formula & space group & method & remark & mixing energy relative to Ta$_{3}$Rh$_{5}$ and Ta$_{3}$Co$_{5}$ in the Cmmm structure [meV atom⁻¹] \\
\hline
Ta3Co4Rh & Cmmm & r²SCAN+rVV10 & doubtful: the cell and its end members may not have kept one structure & 8.694 \\